DFT results

[r²SCAN+rVV10] Ba3SrSb2 (space group Immm): stiffness coefficient c11 = 46.7 GPa, stiffness coefficient c12 = 13.0 GPa, stiffness coefficient c13 = 12.8 GPa, stiffness coefficient c22 = 50.6 GPa, stiffness coefficient c23 = 18.1 GPa, stiffness coefficient c33 = 66.7 GPa
[r²SCAN+rVV10] Cs2RbTl3I6 (space group C2/m): volume per atom = 48 Å³ per atom
[DFT-r2SCAN] Ba2Zn3GaAl4 (space group P-4m2): Ga 4p orbital occupancy per atom = 2.6, band center ε_4p − EF of occupied Ga states = -2.91 eV, Al 3p orbital occupancy per atom = 2.8, band center ε_3p − EF of occupied Al states = -2.38 eV
[r²SCAN+rVV10] Rb2Mn2US6 (space group C2/m): rubidium electric field gradient (Vzz) = -8.36 ×10²¹ V/m², EFG asymmetry parameter η at the Rb site = 0.14, absolute value of the nuclear quadrupole coupling constant of rubidium = 27.0 MHz, frequency of the uppermost Rb NQR line = 13.5 MHz, manganese electric field gradient (Vzz) = 0.83 ×10²¹ V/m², EFG asymmetry parameter η at the Mn site = 0.79
[DFT-HSE06] AgZn3(CO3)4 (space group C2): largest magnitude of the magnetisation integrated over one Ag-centred atomic sphere = 0.49 Bohr magnetons
[r²SCAN+U] Sr13Mn8O30 (space group P-1): electron effective mass m* parallel to the reciprocal axis b* = 8.9 m₀, conduction-band effective mass along a = 11 m₀
[r²SCAN+U+rVV10] Rb2MoI2Br4 (space group C2/m): formation energy = -1.2 eV atom⁻¹
[r²SCAN+U] Sr4Fe6O13 (space group Iba2): stiffness coefficient c44 = 63.8 GPa, stiffness coefficient c55 = 52.2 GPa, stiffness coefficient c66 = 72.4 GPa
[r²SCAN+SOC] rock salt CuBr: magnitude of the valence-band spin splitting = 0.00 meV, valence-band spin-splitting strength αv = 0.00 eV Å, spin-orbit-induced spin splitting in the conduction band = 0.00 meV, spin-splitting strength α in the conduction band = 0.00 eV Å
[r²SCAN+U+rVV10 shifted to the HSE06 gap] NiSb2F12 (space group P-1): long-wavelength refractive index = 1.51, electronic contribution to the dielectric constant = 2.29, n(589 nm) = 1.53, Δn(λ → ∞) = 0.006, birefringence at a wavelength of 589 nm = 0.006, Abbe number Vd = 66
[r²SCAN+U] YCrUO6 (space group P-31c): formation energy = -3.2 eV atom⁻¹
[r²SCAN+rVV10] Sr5LaTe6 (space group C2/m): La 5d orbital occupancy per atom = 2.1, La 4f orbital occupancy per atom = 0.2, band center ε_4f − EF of occupied La states = -3.02 eV, Te 5s orbital occupancy per atom = 1.8, band center ε_5s − EF of occupied Te states = -12.12 eV, Te 5p orbital occupancy per atom = 5.2
[r²SCAN+U shifted to the HSE06 gap] HfVSi2O7 (space group C2): direct absorption onset at α = 1 μm⁻¹ = 3.89 eV, calculated onset–gap separation (E_onset − E_gap) = 0.37 eV, direct absorption onset at α = 10 μm⁻¹ = 4.26 eV, direct absorption coefficient at 589 nm = 0.00 per μm, ideal solar cell efficiency for a 0.5 μm thick absorber with direct absorption only = 0.2 %
[DFT-r2SCAN] CaAuGaAl (space group Cmc21): calcium electric field gradient (Vzz) = 2.27 ×10²¹ V/m², EFG asymmetry parameter η at the Ca site = 0.69, absolute value of the nuclear quadrupole coupling constant of calcium = 2.24 MHz, frequency of the uppermost Ca NQR line = 0.455 MHz, gallium electric field gradient (Vzz) = -3.16 ×10²¹ V/m², EFG asymmetry parameter η at the Ga site = 0.44
[DFT-r2SCAN] EuLuSe2 (space group R-3m): nearest-neighbour Lu–Se distance = 2.83 angstrom, nearest-neighbour Eu–Se distance = 3.01 angstrom
[DFT-r2SCAN] CePdCd (space group P-62m): average Bader volume of Ce = 22.2 Å^3, average Bader volume of Pd = 24.7 Å^3, average Bader volume of Cd = 22.8 Å^3